{"compound": "uncovered (110) face of molybdenum", "system": "surface Mo atom (bonded to 10 Mo, and to B and Cl of the adsorbate; 0.1 Å above the adsorbate-free surface's top heavy atom; one of 2 alike) beside reacted BCl3 (split into BCl (on Mo) and 2 × Cl (on Mo)), at a coverage of 0.89/nm²", "method": "r2SCAN+rVV10", "remark": "other products may be lower", "shortest bond length Mo-Mo [Å]": 2.67, "longest bond length Mo-Mo [Å]": 3.24, "bond length Mo-B (to the adsorbate) [Å]": 2.19, "bond length Mo-Cl (to the adsorbate) [Å]": 2.56}